crystal & space group & method & heat of formation [eV per atom] \\
\hline
Li2GdCu9 & P4/mbm & PBE+U & -0.11 \\